Calculated properties

At the r2SCAN level, IrNi on top of Al2O3 (remark: a learned potential made the glass) shows a work function of the separated electrode of 4.72 eV and a work of adhesion Wad for rigid separation of 1.60 J/m^2. According to r²SCAN+rVV10 with HSE06 band edges, cubic La2Hf2O7 (110) on cubic CdSe (110) has a valence band offset (La2Hf2O7 relative to CdSe) of -1.25 eV and a conduction band offset (La2Hf2O7 relative to CdSe) of 3.27 eV. At the r²SCAN+rVV10 with HSE06 band edges level, single-layer phosphorene supported on Bi (01-12) (remark: this method failed a lab check: a barrier's change between two contacts, against spectra) shows a Schottky barrier height for electrons of 0.448 eV and a Schottky barrier height for holes of 1.07 eV. At the r²SCAN+rVV10 level, the zircon-type HfSiO4 (101)/tetragonal HgCdTe2 (100) [zincblende (110)] interface shows a work of separation W_sep of 0.482 J/m^2, a minimum distance across the interface d_min of 2.15 Å and an interface dipole of -0.771 eV. At the HSE06 + SOC level, an Al0.3125Ga0.6875As/AlAs0.9375P0.0625 heterostructure, (001) orientation, at the in-plane lattice constant of AlAs0.9375P0.0625 shows a conduction band offset (AlAs0.9375P0.0625 relative to Al0.3125Ga0.6875As) of -0.164 eV, a valence band offset (Al0.3125Ga0.6875As relative to AlAs0.9375P0.0625) of 0.437 eV, a theoretical Eg(Al0.3125Ga0.6875As) of 1.72 eV and a theoretical Eg(AlAs0.9375P0.0625) of 1.99 eV. According to r²SCAN+rVV10 with HSE06 band edges, orthorhombic ScAlN2 (010) [wurtzite (10-10)] contacted by hexagonal Ru7B3 (11-20) (remark: this method failed a lab check: a barrier's change between two metals on one substrate) has a Schottky barrier height for electrons of 2.26 eV and a Schottky barrier height for holes of 1.95 eV. According to r²SCAN+rVV10 with HSE06 band edges, P2/c YTaO4(11-1) on P21/c TaON(111) has a valence band offset (YTaO4 relative to TaON) of -1.45 eV and a conduction band offset (YTaO4 relative to TaON) of 1.10 eV. According to r²SCAN+rVV10, Cd (0001)/LiF (110) has an equilibrium interface separation deq of 2.88 Å. At the r²SCAN+rVV10 level, the cubic ZnS (100)/orthorhombic BaTiO3 (010) interface shows a work of separation W_sep of 1.42 J/m^2, a minimum distance across the interface d_min of 1.96 Å and an interface dipole of 2.69 eV. According to r2SCAN, molybdenum in copper at 550 K has a grain boundary segregation free energy of -0.449 eV, a grain boundary segregation energy for the lowest-energy site of -0.563 eV and a volume change per solute atom of 5.63 Å3. According to r²SCAN+rVV10, the hexagonal HfB2 (10-11)/fcc Au (111) interface has a work of separation W_sep of 2.63 J/m^2, a minimum distance across the interface d_min of 2.24 Å and a ΔΦ (HfB2 relative to Au) of -0.850 eV. According to HSE06 with r²SCAN's spin-orbit shift, a bilayer with HfSeS on top of Mo0.5W0.5S2 has a theoretical Eg(Mo0.5W0.5S2) of 2.05 eV and a theoretical Eg(HfSeS) of 1.41 eV. According to r²SCAN+rVV10 with HSE06 band edges, monoclinic BiO2 (001) on monoclinic BiVO4 (11-1) has a valence band offset (BiO2 relative to BiVO4) of -1.32 eV and a conduction band offset (BiO2 relative to BiVO4) of -2.15 eV. According to r²SCAN+rVV10 with HSE06 band edges, trigonal ZrSe2 (0001) on monoclinic AlGa3N4 (010) [wurtzite (11-20)] has a valence band offset (ZrSe2 relative to AlGa3N4) of 0.675 eV and a conduction band offset (ZrSe2 relative to AlGa3N4) of -2.21 eV. According to r²SCAN+rVV10 with HSE06 band edges, tetragonal BAsO4 (100) contacted by cubic TiW (100) [bcc (100)] (remark: this method failed a lab check: a barrier's change between two metals on one substrate) has a Schottky barrier height for electrons of 1.88 eV and a Schottky barrier height for holes of 4.86 eV. According to r²SCAN+rVV10, a bilayer with Mo0.75W0.25S2 on top of PtTe2 has an interface binding energy of 16.0 meV/Å^2, an interface spacing of 3.55 Å and an interface dipole of 0.108 eV.